{"formula": "TaVO4", "sg": "No. 65", "xc": "GGA-PBE", "remark": "doubtful: the average over energy may be far from the value at the Fermi level itself, and can even change the other way", "electronic density of states near the Fermi level (within about 0.2 eV) [states/eV per atom]": 0.515}
{"formula": "Cu7Ni", "sg": "No. 12", "case": "+2.4% biaxial strain in the (001) plane, other dimensions held", "xc": "GGA-PBE", "electronic density of states near the Fermi level (within about 0.2 eV) [states/eV per atom]": 0.389}
{"formula": "CuZr", "sg": "Cmcm", "case": "-1.5% biaxial strain in the (100) plane", "xc": "rev-vdW-DF2", "electronic density of states near the Fermi level (within about 0.2 eV) [states/eV per atom]": 0.991, "mean Fermi velocity ⟨vF⟩ [10⁵ m/s]": 2.459, "mean in-plane stress σ∥ (positive = tensile) [GPa]": -2.394}
{"formula": "NbMoSe4", "sg": "No. 187", "xc": "MS2", "electronic density of states near the Fermi level (within about 0.2 eV) [states/eV per atom]": 0.453}